PbLi2GeSe3S (Cm) by MS0 -> mixing energy relative to Li2PbGeSe4 and Li2PbGeS4 in the I-42m structure -1.560 meV/atom